- Mg₄GaSn₅ (P4/mmm): HSE06 density of states within about 0.2 eV of the Fermi energy 0.377 states/eV per atom
- TaNb₄Si₃(100) surface (I4/mcm), 10.0 Å film: HSE06 density of states within about 0.2 eV of the Fermi energy 0.560 states/eV per atom
- V₂Al₃(110) surface (P4/m), 8.5 Å film: r²SCAN density of states within about 0.2 eV of the Fermi energy 0.640 states/eV per atom
- V₃Au₂ (I4/mmm): HISS density of states within about 0.2 eV of the Fermi energy 0.481 states/eV per atom